I4/mmm WSi2(110) on I4/mmm La2O2Te(103), lattice match 3 by r2SCAN+rVV10 (remark: this method failed a lab check: work of separation) -> work of separation 1.39 J/m²
Pbam Bi2Al4O9(100) on P213 ZrOS(110) by r2SCAN+rVV10 -> work of separation 0.771 J/m², smallest cross-interface atomic separation 2.00 Å, interfacial dipole shift -1.17 eV
Fm-3m Al(111) on C2/c Cu6Sn5(100), lattice match 4 by r2SCAN+rVV10 -> work of separation 1.59 J/m², smallest cross-interface atomic separation 2.44 Å, Φ(Al) − Φ(Cu6Sn5) -0.487 eV
F-43m GaN(100) on Fm-3m BaO(100) by r2SCAN+rVV10 -> work of separation 2.01 J/m², smallest cross-interface atomic separation 1.87 Å, interfacial dipole shift 1.56 eV
P63/mmc V2AlC(0001) on Pnna GeAsSe(001) by r2SCAN+rVV10 (remark: this method failed a lab check: work of separation) -> work of separation 2.38 J/m²
Pm-3m RbGeI3(110) on C2/c ZnSiO3(010) by r2SCAN+rVV10 -> work of separation 0.466 J/m², smallest cross-interface atomic separation 1.94 Å, interfacial dipole shift 0.257 eV
Fm-3m SrS(100) on Fm-3m LaP(100) by r2SCAN+rVV10 -> work of separation 1.30 J/m², smallest cross-interface atomic separation 3.01 Å, interfacial dipole shift -0.785 eV
P63mc BeO(10-10) on I-4 BAsO4(100) by r2SCAN+rVV10 -> work of separation 0.354 J/m², smallest cross-interface atomic separation 1.90 Å, interfacial dipole shift 1.09 eV